Task: estimate the DFT-LDA result for trigonal Sn2S2SeTe (P3m1).
Answer: density of states within about 0.2 eV of the Fermi level 0.298 states/eV per atom